{"compound": "Ru (0001), bare", "system": "reaction [C6H6N]* + CoCp2 → C5H5* + [C6H6N]Co(C5H5)* (CoCp2 = bis(cyclopentadienyl)cobalt) at a full inhibitor layer of aniline (bound by aniline → C6H6N* + ½ H2; 1.9 per nm²), cell footprint 1.57 nm²", "method": "r²SCAN+rVV10", "TS bond length of the reacting Co–N pair [Å]": 1.89, "shortest reacting Co–C distance at the TS (of 5) [Å]": 2.59, "d(Co–C)_TS, longest of 5 reacting pairs [Å]": 4.64, "TS bond length of the reacting C–Ru pair [Å]": 2.38}